Computed values

1. layer of atomically adsorbed chlorine on the Si termination of ZrSi<sub>2</sub>(021) (axis convention c < a < b), lateral cell area: 0.92 nm²: rev-vdW-DF2 (remark: not checked against measurements; the surface itself rearranges; may be far too high, as forms that rebuild the surface were set aside) mean formation energy per adsorbate at 9.8 per nm², against Cl<sub>2</sub>(g) -2.03 eV, mean formation energy per adsorbate at 10.9 per nm², against Cl<sub>2</sub>(g) -1.96 eV
2. ruthenium (10-11) surface with adsorbed NH, lateral cell area: 0.93 nm²: rev-vdW-DF2 (remark: at best metastable in rev-vdW-DF2; lies above a mixture of thinner and denser layers in rev-vdW-DF2) average formation energy per adsorbate at a coverage of 14.0 nm⁻², relative to gas-phase NH<sub>3</sub> and H<sub>2</sub> 0.05 eV
3. Pt/Pt(111), lateral cell area: 1.29 nm²: RPBE//rev-vdW-DF2 (remark: not checked against measurements) adlayer formation energy per adsorbate at 0.8/nm², with bulk Pt as the reference state 1.03 eV, adlayer formation energy per adsorbate at 14.8/nm², with bulk Pt as the reference state 0.03 eV, adlayer formation energy per adsorbate at 16.3/nm², with bulk Pt as the reference state 0.03 eV
4. an adlayer of SiF on Si-terminated C54-TiSi2(111), 1.36 nm² cell: rev-vdW-DF2 (remark: not checked against measurements; the surface itself rearranges; at best metastable in rev-vdW-DF2) average formation energy ΔE<sub>form</sub> per adsorbed species at 13.2 adsorbates/nm², with gaseous HF, SiH<sub>4</sub> and H<sub>2</sub> as references -1.08 eV
5. an adlayer of CH3CH(CH2)CH3 on Al/Ir-terminated IrAl(110), 1.02 nm² cell: optB88-vdW//rev-vdW-DF2 (remark: not checked against measurements; the surface itself rearranges; a forced packing, past saturation) average formation energy per adsorbate at a coverage of 6.8 nm⁻², relative to gas-phase CH<sub>4</sub> and H<sub>2</sub> 3.46 eV
6. H/RuSi(110) with mixed Ru/Si termination (CsCl-type), lateral cell area: 0.97 nm²: rev-vdW-DF2 (remark: not checked against measurements; the surface itself rearranges) mean formation energy per adsorbate at 20.6 per nm², against H<sub>2</sub>(g) -0.03 eV, mean formation energy per adsorbate at 23.7 per nm², against H<sub>2</sub>(g) 0.02 eV
7. CHC-covered Ni/Si-terminated NiSi(111), lateral cell area: 1.16 nm²: optB88-vdW//rev-vdW-DF2 (remark: not checked against measurements; the surface itself rearranges; at best metastable in rev-vdW-DF2) average formation energy per adsorbate at a coverage of 8.6 nm⁻², relative to gas-phase CH<sub>4</sub> and H<sub>2</sub> 3.45 eV
8. adlayer of EtCp on Ir(211), lateral cell area: 1.09 nm²: optB88-vdW//rev-vdW-DF2 (remark: not checked against measurements) average formation energy per adsorbate at a coverage of 0.9 nm⁻², relative to gas-phase CH<sub>4</sub> and H<sub>2</sub> 4.16 eV, average formation energy per adsorbate at a coverage of 1.8 nm⁻², relative to gas-phase CH<sub>4</sub> and H<sub>2</sub> 4.29 eV, average formation energy per adsorbate at a coverage of 2.7 nm⁻², relative to gas-phase CH<sub>4</sub> and H<sub>2</sub> 4.54 eV
9. adlayer of HfCp on Hf/N-terminated HfN(100), lateral cell area: 1.03 nm²: RPBE//rev-vdW-DF2 (remark: not checked against measurements; lies above a mixture of thinner and denser layers in rev-vdW-DF2) E<sub>form</sub> per adsorbate (mean, 1.9 nm⁻², reference states Hf(s), CH<sub>4</sub>(g), H<sub>2</sub>(g)) 6.12 eV, E<sub>form</sub> per adsorbate (mean, 2.9 nm⁻², reference states Hf(s), CH<sub>4</sub>(g), H<sub>2</sub>(g)) 5.93 eV
10. an adlayer of CHC on Rh(211), 1.07 nm² cell: RPBE//rev-vdW-DF2 (remark: the surface itself rearranges) average formation energy per adsorbate at a coverage of 8.4 nm⁻², relative to gas-phase CH<sub>4</sub> and H<sub>2</sub> 3.26 eV, average formation energy per adsorbate at a coverage of 9.4 nm⁻², relative to gas-phase CH<sub>4</sub> and H<sub>2</sub> 3.40 eV, average formation energy per adsorbate at a coverage of 11.2 nm⁻², relative to gas-phase CH<sub>4</sub> and H<sub>2</sub> 3.73 eV
11. an adlayer of atomic H on Si-terminated HfSi(210) (axes b < c < a), 1.07 nm² cell: RPBE//rev-vdW-DF2 (remark: not checked against measurements) mean formation energy per adsorbate at 0.9 per nm², against H<sub>2</sub>(g) -0.07 eV, mean formation energy per adsorbate at 3.7 per nm², against H<sub>2</sub>(g) -0.06 eV, mean formation energy per adsorbate at 5.6 per nm², against H<sub>2</sub>(g) -0.06 eV, mean formation energy per adsorbate at 7.5 per nm², against H<sub>2</sub>(g) -0.04 eV, mean formation energy per adsorbate at 13.1 per nm², against H<sub>2</sub>(g) -0.01 eV, mean formation energy per adsorbate at 15.0 per nm², against H<sub>2</sub>(g) -0.01 eV
12. Si-terminated RhSi(011) surface (MnP type, axes b < a < c) with adsorbed N atoms, lateral cell area: 1.58 nm²: rev-vdW-DF2 (remark: not checked against measurements) mean formation energy per adsorbate at 0.6 per nm², against N<sub>2</sub>(g) 0.69 eV
13. adlayer of CoCp on Si-terminated CoSi2(111), lateral cell area: 1.12 nm²: optB88-vdW//rev-vdW-DF2 (remark: not checked against measurements) E<sub>form</sub> per adsorbate (mean, 0.9 nm⁻², reference states Co(s), CH<sub>4</sub>(g), H<sub>2</sub>(g)) 4.17 eV, E<sub>form</sub> per adsorbate (mean, 1.8 nm⁻², reference states Co(s), CH<sub>4</sub>(g), H<sub>2</sub>(g)) 4.30 eV, E<sub>form</sub> per adsorbate (mean, 2.7 nm⁻², reference states Co(s), CH<sub>4</sub>(g), H<sub>2</sub>(g)) 4.39 eV, E<sub>form</sub> per adsorbate (mean, 3.6 nm⁻², reference states Co(s), CH<sub>4</sub>(g), H<sub>2</sub>(g)) 4.96 eV
14. an adlayer of atomic N on Si-terminated IrSi(011) (axes b < a < c), 1.57 nm² cell: optB88-vdW//rev-vdW-DF2 (remark: not checked against measurements; the surface itself rearranges; the thin slab's top layer has slid) mean formation energy per adsorbate at 10.8 per nm², against N<sub>2</sub>(g) 0.62 eV
15. adlayer of N(CH<sub>3</sub>)<sub>2</sub> on the Si-terminated (111) surface of NiSi<sub>2</sub>, lateral cell area: 1.15 nm²: optB88-vdW//rev-vdW-DF2 (remark: not checked against measurements) average formation energy ΔE<sub>form</sub> per adsorbed species at 0.9 adsorbates/nm², with gaseous CH<sub>4</sub>, NH<sub>3</sub> and H<sub>2</sub> as references 0.78 eV, average formation energy ΔE<sub>form</sub> per adsorbed species at 1.7 adsorbates/nm², with gaseous CH<sub>4</sub>, NH<sub>3</sub> and H<sub>2</sub> as references 0.76 eV, average formation energy ΔE<sub>form</sub> per adsorbed species at 2.6 adsorbates/nm², with gaseous CH<sub>4</sub>, NH<sub>3</sub> and H<sub>2</sub> as references 0.75 eV, average formation energy ΔE<sub>form</sub> per adsorbed species at 3.5 adsorbates/nm², with gaseous CH<sub>4</sub>, NH<sub>3</sub> and H<sub>2</sub> as references 0.79 eV, average formation energy ΔE<sub>form</sub> per adsorbed species at 4.3 adsorbates/nm², with gaseous CH<sub>4</sub>, NH<sub>3</sub> and H<sub>2</sub> as references 0.91 eV, average formation energy ΔE<sub>form</sub> per adsorbed species at 5.2 adsorbates/nm², with gaseous CH<sub>4</sub>, NH<sub>3</sub> and H<sub>2</sub> as references 1.12 eV
16. atomic Br adlayer on Si-terminated Mo<sub>3</sub>Si(110), lateral cell area: 1.35 nm²: rev-vdW-DF2 (remark: not checked against measurements) mean formation energy per adsorbate at 0.7 per nm², against Br<sub>2</sub>(g) -1.70 eV, mean formation energy per adsorbate at 3.0 per nm², against Br<sub>2</sub>(g) -1.72 eV, mean formation energy per adsorbate at 4.4 per nm², against Br<sub>2</sub>(g) -1.73 eV, mean formation energy per adsorbate at 5.9 per nm², against Br<sub>2</sub>(g) -1.75 eV, mean formation energy per adsorbate at 7.4 per nm², against Br<sub>2</sub>(g) -1.64 eV, mean formation energy per adsorbate at 8.9 per nm², against Br<sub>2</sub>(g) -1.48 eV
17. atomic Cl overlayer on the N-Ti co-terminated (100) face of TiN, lateral cell area: 1.07 nm²: r2SCAN+rVV10//rev-vdW-DF2 (remark: not checked against measurements) mean formation energy per adsorbate at 0.9 per nm², against Cl<sub>2</sub>(g) -2.90 eV, mean formation energy per adsorbate at 3.7 per nm², against Cl<sub>2</sub>(g) -2.69 eV, mean formation energy per adsorbate at 5.6 per nm², against Cl<sub>2</sub>(g) -2.57 eV, mean formation energy per adsorbate at 7.5 per nm², against Cl<sub>2</sub>(g) -2.42 eV, mean formation energy per adsorbate at 9.3 per nm², against Cl<sub>2</sub>(g) -2.23 eV, mean formation energy per adsorbate at 11.2 per nm², against Cl<sub>2</sub>(g) -2.05 eV
18. an adlayer of atomic Cl on Si-terminated Mo5Si3(110), 1.01 nm² cell: optB88-vdW//rev-vdW-DF2 (remark: not checked against measurements) mean formation energy per adsorbate at 1.0 per nm², against Cl<sub>2</sub>(g) -2.50 eV, mean formation energy per adsorbate at 2.0 per nm², against Cl<sub>2</sub>(g) -2.48 eV, mean formation energy per adsorbate at 3.0 per nm², against Cl<sub>2</sub>(g) -2.45 eV, mean formation energy per adsorbate at 5.0 per nm², against Cl<sub>2</sub>(g) -2.26 eV, mean formation energy per adsorbate at 6.0 per nm², against Cl<sub>2</sub>(g) -2.20 eV, mean formation energy per adsorbate at 7.0 per nm², against Cl<sub>2</sub>(g) -2.11 eV
19. adlayer of acac on the Al/Ni-terminated NiAl(110) surface, 1.64 nm² cell, acac: acetylacetonate: r2SCAN+rVV10//rev-vdW-DF2 (remark: not checked against measurements) average formation energy ΔE<sub>form</sub> per adsorbed species at 4.3 adsorbates/nm², with gaseous CH<sub>4</sub>, H<sub>2</sub>O and H<sub>2</sub> as references 5.13 eV
20. adlayer of atomic Br on Al-terminated γ-TiAl(110), lateral cell area: 1.37 nm²: rev-vdW-DF2 (remark: not checked against measurements) mean formation energy per adsorbate at 0.7 per nm², against Br<sub>2</sub>(g) -1.88 eV, mean formation energy per adsorbate at 2.9 per nm², against Br<sub>2</sub>(g) -1.89 eV
21. tungsten (110) substrate carrying an adsorbed layer of atomic hydrogen, lateral cell area: 1.14 nm²: optB88-vdW//rev-vdW-DF2 mean formation energy per adsorbate at 0.9 per nm², against H<sub>2</sub>(g) -0.68 eV, mean formation energy per adsorbate at 2.6 per nm², against H<sub>2</sub>(g) -0.72 eV, mean formation energy per adsorbate at 5.3 per nm², against H<sub>2</sub>(g) -0.71 eV, mean formation energy per adsorbate at 7.9 per nm², against H<sub>2</sub>(g) -0.70 eV, mean formation energy per adsorbate at 10.5 per nm², against H<sub>2</sub>(g) -0.70 eV, mean formation energy per adsorbate at 14.1 per nm², against H<sub>2</sub>(g) -0.67 eV
22. adlayer of Al(CH<sub>3</sub>) on the Al-terminated (110) surface of Al<sub>3</sub>Ti, lateral cell area: 1.4 nm²: rev-vdW-DF2 (remark: not checked against measurements; at best metastable in rev-vdW-DF2) E<sub>form</sub> per adsorbate (mean, 12.1 nm⁻², reference states Al(s), CH<sub>4</sub>(g), H<sub>2</sub>(g)) 0.72 eV, E<sub>form</sub> per adsorbate (mean, 12.9 nm⁻², reference states Al(s), CH<sub>4</sub>(g), H<sub>2</sub>(g)) 0.83 eV
23. an adlayer of CH on Si-terminated hexagonal MoSi2(10-11), 1.07 nm² cell: RPBE//rev-vdW-DF2 (remark: not checked against measurements; at best metastable in rev-vdW-DF2; lies above a mixture of thinner and denser layers in rev-vdW-DF2) average formation energy per adsorbate at a coverage of 11.2 nm⁻², relative to gas-phase CH<sub>4</sub> and H<sub>2</sub> 1.86 eV
24. atomic F adlayer on Si-terminated TaSi<sub>2</sub>(10-12), lateral cell area: 1.53 nm²: optB88-vdW//rev-vdW-DF2 (remark: not checked against measurements) mean formation energy per adsorbate at 0.7 per nm², against F<sub>2</sub>(g) -3.97 eV, mean formation energy per adsorbate at 2.0 per nm², against F<sub>2</sub>(g) -3.95 eV, mean formation energy per adsorbate at 5.9 per nm², against F<sub>2</sub>(g) -3.97 eV
25. an adlayer of SiH on Ni-terminated δ-Ni2Si(100) (axes b < a < c), 1.05 nm² cell: rev-vdW-DF2 (remark: not checked against measurements) average formation energy per adsorbate at a coverage of 1.0 nm⁻², relative to gas-phase SiH<sub>4</sub> and H<sub>2</sub> -0.93 eV, average formation energy per adsorbate at a coverage of 7.6 nm⁻², relative to gas-phase SiH<sub>4</sub> and H<sub>2</sub> -1.00 eV, average formation energy per adsorbate at a coverage of 9.6 nm⁻², relative to gas-phase SiH<sub>4</sub> and H<sub>2</sub> -0.93 eV, average formation energy per adsorbate at a coverage of 11.5 nm⁻², relative to gas-phase SiH<sub>4</sub> and H<sub>2</sub> -0.84 eV
26. adlayer of atomic N on Mo/N-terminated β-Mo2N(001), lateral cell area: 1.08 nm²: RPBE//rev-vdW-DF2 (remark: not checked against measurements) mean formation energy per adsorbate at 0.9 per nm², against N<sub>2</sub>(g) -0.80 eV, mean formation energy per adsorbate at 5.6 per nm², against N<sub>2</sub>(g) -0.78 eV, mean formation energy per adsorbate at 11.1 per nm², against N<sub>2</sub>(g) -0.49 eV, mean formation energy per adsorbate at 12.0 per nm², against N<sub>2</sub>(g) -0.38 eV, mean formation energy per adsorbate at 13.0 per nm², against N<sub>2</sub>(g) -0.27 eV, mean formation energy per adsorbate at 14.8 per nm², against N<sub>2</sub>(g) -0.08 eV
27. CH<sub>3</sub>CH(CH<sub>2</sub>)CH<sub>3</sub>-covered Al/Co-terminated CoAl(110), lateral cell area: 0.91 nm²: optB88-vdW//rev-vdW-DF2 (remark: not checked against measurements; a forced packing, past saturation) average formation energy per adsorbate at a coverage of 6.6 nm⁻², relative to gas-phase CH<sub>4</sub> and H<sub>2</sub> 3.48 eV
28. atomic I overlayer on the Al-Rh co-terminated (110) face of RhAl, lateral cell area: 1.01 nm²: r2SCAN+rVV10//rev-vdW-DF2 (remark: not checked against measurements; at best metastable in rev-vdW-DF2) mean formation energy per adsorbate at 8.9 per nm², against I2(g) -1.16 eV
29. atomic Ru adlayer on Al-terminated RuAl(100), lateral cell area: 1.07 nm²: r2SCAN+rVV10//rev-vdW-DF2 (remark: not checked against measurements; lies above a mixture of thinner and denser layers in rev-vdW-DF2; may include the slab's own magnetism) adlayer formation energy per adsorbate at 3.7/nm², with bulk Ru as the reference state 1.33 eV, adlayer formation energy per adsorbate at 5.6/nm², with bulk Ru as the reference state 1.26 eV, adlayer formation energy per adsorbate at 7.4/nm², with bulk Ru as the reference state 1.11 eV, adlayer formation energy per adsorbate at 9.3/nm², with bulk Ru as the reference state 1.05 eV, adlayer formation energy per adsorbate at 14.9/nm², with bulk Ru as the reference state 0.77 eV
30. adlayer of TaCp on Al-terminated Al3Ta(110), lateral cell area: 1.86 nm²: r2SCAN+rVV10//rev-vdW-DF2 (remark: not checked against measurements; the program warned about an electronic state) E<sub>form</sub> per adsorbate (mean, 3.8 nm⁻², reference states Ta(s), CH<sub>4</sub>(g), H<sub>2</sub>(g)) 5.53 eV
31. an adlayer of Cp on Mo(110), 1.75 nm² cell: r2SCAN+rVV10//rev-vdW-DF2 (remark: not checked against measurements; a forced packing, past saturation) average formation energy per adsorbate at a coverage of 4.6 nm⁻², relative to gas-phase CH<sub>4</sub> and H<sub>2</sub> 5.15 eV
32. Al(CH<sub>3</sub>)-covered Al/Sc-terminated Al<sub>3</sub>Sc(111), lateral cell area: 1.16 nm²: r2SCAN+rVV10//rev-vdW-DF2 (remark: not checked against measurements) E<sub>form</sub> per adsorbate (mean, 0.9 nm⁻², reference states Al(s), CH<sub>4</sub>(g), H<sub>2</sub>(g)) 0.03 eV, E<sub>form</sub> per adsorbate (mean, 3.4 nm⁻², reference states Al(s), CH<sub>4</sub>(g), H<sub>2</sub>(g)) 0.07 eV, E<sub>form</sub> per adsorbate (mean, 5.2 nm⁻², reference states Al(s), CH<sub>4</sub>(g), H<sub>2</sub>(g)) 0.16 eV, E<sub>form</sub> per adsorbate (mean, 6.9 nm⁻², reference states Al(s), CH<sub>4</sub>(g), H<sub>2</sub>(g)) 0.14 eV, E<sub>form</sub> per adsorbate (mean, 8.6 nm⁻², reference states Al(s), CH<sub>4</sub>(g), H<sub>2</sub>(g)) 0.26 eV, E<sub>form</sub> per adsorbate (mean, 10.3 nm⁻², reference states Al(s), CH<sub>4</sub>(g), H<sub>2</sub>(g)) 0.38 eV